DFT results

Q: What does DFT-PBEsol give for Ti3Cr2Ge3 [P63/mcm]?
A: The bulk modulus is 173 GPa.

Task: estimate the DFT-r2SCAN result for CsAlS2 [C2/c, monoclinic].
Answer: bulk modulus 17 GPa

Task: estimate the DFT-r2SCAN result for YGeI [P-3m1].
Answer: bulk modulus 21 GPa

Task: estimate the DFT-r2SCAN result for LiCoPd2Be14 [P3m1].
Answer: bulk modulus 141 GPa

Q: What does DFT-r2SCAN give for RbKMgCl4 [Pnma, orthorhombic]?
A: The bulk modulus is 12 GPa.

Q: What does DFT-r2SCAN give for Mg2Si2C2O3 [P-3m1, trigonal]?
A: The bulk modulus is 192 GPa.

Q: What does DFT-r2SCAN give for BePdSe2 [P4_2/mmc, tetragonal]?
A: The bulk modulus is 85 GPa.

Q: What does DFT-r2SCAN give for LiIr3O8 [C2/m, monoclinic]?
A: The bulk modulus is 185 GPa.

Task: estimate the r2SCAN+D4 result for PtSeS [R3m, rhombohedral].
Answer: bulk modulus 44 GPa

Q: What does r2SCAN+rVV10 give for KPrS2 [R-3m, rhombohedral]?
A: The bulk modulus is 44 GPa.

Q: What does DFT-r2SCAN give for W2MoAl2Si4 [C222, orthorhombic]?
A: The bulk modulus is 208 GPa.

Task: estimate the DFT-r2SCAN result for LiPtAsO5 [P-1, triclinic].
Answer: bulk modulus 82 GPa

Task: estimate the r2SCAN+rVV10 result for zirconium(II) bromide [R-3m, rhombohedral].
Answer: bulk modulus 36 GPa

Q: What does r2SCAN+U give for ErZr3Ru4 [Im-3m, cubic]?
A: The bulk modulus is 175 GPa.

Task: estimate the r2SCAN+rVV10 result for SiBCP [R3m, rhombohedral].
Answer: bulk modulus 193 GPa

Task: estimate the DFT-r2SCAN result for Ti2Ag5C [P-3m1, trigonal].
Answer: bulk modulus 111 GPa

Q: What does DFT-r2SCAN give for ZnAl4As4S [R3m]?
A: The bulk modulus is 75 GPa.

Q: What does DFT-r2SCAN give for K2SrBeI4Br2 [C2/c, monoclinic]?
A: The bulk modulus is 11 GPa.

Q: What does DFT-r2SCAN give for La4LuBiV6O24 [I-4m2, tetragonal]?
A: The bulk modulus is 118 GPa.

Task: estimate the DFT-r2SCAN result for CuZn2Sb2O8 [C2/m, monoclinic].
Answer: bulk modulus 129 GPa

Q: What does DFT-r2SCAN give for Rh3Sn2Bi [P-62m, hexagonal]?
A: The bulk modulus is 127 GPa.

Q: What does DFT-r2SCAN give for Cs2Te2S [Pnma, orthorhombic]?
A: The bulk modulus is 11 GPa.

Q: What does r2SCAN+rVV10 give for KAcS2 [P4/mmm, tetragonal]?
A: The bulk modulus is 44 GPa.

Q: What does DFT-r2SCAN give for CaPd2PtO6 [Cmmm, orthorhombic]?
A: The bulk modulus is 187 GPa.